Calculations on Ti3Zn3C (Fd-3m) with r2SCAN meta-GGA yield an average volume of titanium atoms by Bader partitioning of 10.7 Å3, an average volume of zinc atoms by Bader partitioning of 16.3 Å3 and an average volume of carbon atoms by Bader partitioning of 14.1 Å3.